Simulation summary

Formula & Symmetry & Case & Functional & Remark & Result \\
\hline
Cu & Fm-3m & (001) surface, 7.3 Å film & GGA-PBE & - & mean nearest-neighbour distance 2.536 Å; slab thickness between the outermost nuclei 5.375 Å; closest atom–atom distance 2.536 Å \\
(100) sodium azide surface & C2/m & t$_{film}$ = 14.8 Å & GGA-PBEsol & - & mean nearest-neighbour distance 1.503 Å; slab thickness between the outermost nuclei 12.66 Å; closest atom–atom distance 1.176 Å \\
omega-Zr & P6/mmm & (0001) surface, 8.4 Å film & GGA-PBE & - & mean nearest-neighbour distance 2.986 Å; slab thickness between the outermost nuclei 5.923 Å; closest atom–atom distance 2.912 Å \\
(001) Sr$_2$CuO$_4$ surface & I4/mmm & t$_{film}$ = 12.2 Å & r²SCAN & - & mean nearest-neighbour distance 2.096 Å; slab thickness between the outermost nuclei 9.996 Å; closest atom–atom distance 1.919 Å \\
scheelite-type yttrium chromate(V) & - & (001) face, t$_{film}$ = 8.4 Å & GGA-PBEsol & - & mean nearest-neighbour distance 1.795 Å; slab thickness between the outermost nuclei 7.371 Å; closest atom–atom distance 1.669 Å \\
(11-20) MnFe$_3$ surface & R-3m & t$_{film}$ = 3.6 Å & GGA-PBEsol & doubtful & mean nearest-neighbour distance 2.230 Å; slab thickness between the outermost nuclei 2.197 Å; closest atom–atom distance 2.107 Å \\
Al2Cu & C2/m & (100) surface, 8.0 Å film & GGA-PBEsol & - & mean nearest-neighbour distance 2.542 Å; slab thickness between the outermost nuclei 6.931 Å; closest atom–atom distance 2.476 Å \\
nickel monosilicide & - & film, in (001) orientation,, thickness ≈ 11 Å, Ti substituted for the outermost Ni & GGA-PBEsol & - & mean nearest-neighbour distance 2.282 Å; height difference Δz between the highest and lowest atoms 10.08 Å; first-neighbor distance from a substitutional site to the film's host atoms 2.516 Å \\
(010) TiCoSi surface & Pnma & t$_{film}$ = 5.5 Å & GGA-PBEsol & - & mean nearest-neighbour distance 2.342 Å; slab thickness between the outermost nuclei 3.876 Å; closest atom–atom distance 2.270 Å \\
(11-20) PdNiAgIn$_2$ surface & P3m1 & t$_{film}$ = 8.7 Å & GGA-PBEsol & - & mean nearest-neighbour distance 2.623 Å; slab thickness between the outermost nuclei 6.853 Å; closest atom–atom distance 2.521 Å \\
Bi$_2$Sb$_4$Se$_2$Te$_7$ & C2/m & atomically thin sheet, 1 ML & PBE+D3(BJ) & - & mean nearest-neighbour distance 3.001 Å; height difference Δz between the highest and lowest atoms 7.471 Å; lattice parameter a 4.223 Å; length of lattice vector b 22.00 Å \\
(11-20) InAl$_2$N$_3$ surface & P3m1 & t$_{film}$ = 8.1 Å & GGA-PBE & - & mean nearest-neighbour distance 1.900 Å; slab thickness between the outermost nuclei 7.140 Å; closest atom–atom distance 1.788 Å \\